Simulation summary

1. orthorhombic gadolinium rhenium carbide Gd3ReC7 (space group Cmcm, orthorhombic): PBE+U unit-cell edge length a 3.662 Å, unit cell dimension b 13.17 Å, cell length c 11.81 Å
2. trigonal ruthenium cobalt nickel silicide RuCoNiSi6 (space group P3m1, trigonal): PBEsol unit-cell edge length a 3.830 Å, cell length c 9.538 Å, volumetric mass density 5.306 g cm⁻³, mean distance to the closest neighbouring atom 2.320 Å, minimum distance from Si to its nearest neighbors 2.264 Å, maximum first-shell bond length around silicon 2.909 Å
3. Sn2CO2, 2D sheet: PBEsol unit-cell edge length a 3.453 Å, mean distance to the closest neighbouring atom 2.029 Å, distance between the outermost atomic planes 4.550 Å, minimum distance from Sn to its nearest neighbors 2.002 Å, maximum first-shell bond length around tin 2.139 Å
4. CdGa2As2 (space group Cmmm): LDA unit-cell edge length a 3.738 Å, unit cell dimension b 19.25 Å, cell length c 2.709 Å, volumetric mass density 6.842 g cm⁻³, mean distance to the closest neighbouring atom 2.620 Å